Q: What does r²SCAN+rVV10 give for WFeSn [#216]?
A: The compression modulus is 209 GPa.

Q: What does r2SCAN give for ScNiGa2 [Cmcm]?
A: The compression modulus is 119 GPa.

Q: What does r2SCAN give for MnFeAs [#189]?
A: The compression modulus is 84 GPa.

Task: estimate the r2SCAN result for Ca₃Ru₂Ga₂Si₄ [#71].
Answer: compression modulus 90 GPa

Task: estimate the PBE result for Nb₃PtB₄ [#47] (spin-paired calculation).
Answer: compression modulus 267 GPa

Q: What does r2SCAN give for lithium metatitanate [#44]?
A: The compression modulus is 117 GPa.

Task: estimate the r2SCAN result for AuGa₂ [#225].
Answer: compression modulus 88 GPa

Task: estimate the r²SCAN+rVV10 result for mercuric bromoiodide [#36].
Answer: compression modulus 12 GPa

Task: estimate the r2SCAN result for VNiSi [#62].
Answer: compression modulus 170 GPa

Task: estimate the r2SCAN result for LuCu₂Si₂ [#139].
Answer: compression modulus 129 GPa

Q: What does r2SCAN give for strontium metatantalate [#162]?
A: The compression modulus is 105 GPa.

Q: What does r2SCAN give for U₂OsC₂ [#139]?
A: The compression modulus is 193 GPa.

Q: What does r2SCAN give for BaPd2Si2 [I4/mmm]?
A: The compression modulus is 55 GPa.

Q: What does r2SCAN give for Li₄CdN₂ [#71]?
A: The compression modulus is 46 GPa.

Task: estimate the r2SCAN result for TiVO₄ [#31].
Answer: compression modulus 221 GPa

Task: estimate the r2SCAN result for CePtP [P63/mmc].
Answer: compression modulus 115 GPa